First-principles data

formula; symmetry; case; theory; frequency below which phonons contribute 50% of κL in 100 nm grains [cm-1]; frequency below which phonons contribute 90% of κL in 100 nm grains [cm-1]
K4IrO4; C2/m; absolute temperature 300 K; r²SCAN; 56; 181